Compound  Case  Functional  Remark  Mean F-Sn ICOHP (added F bonded to 2 Sn) [eV]  Mean F-Sn bond order ICOBI (added F bonded to 2 Sn)
pristine rutile SnO$_{2}$(110) after substitution of 2 F for each of 0.8 O/nm²  in-plane supercell area: 1.29 nm2  r2SCAN+rVV10  from a provisional projection; sensitive to the slab's thickness  -3.59  0.33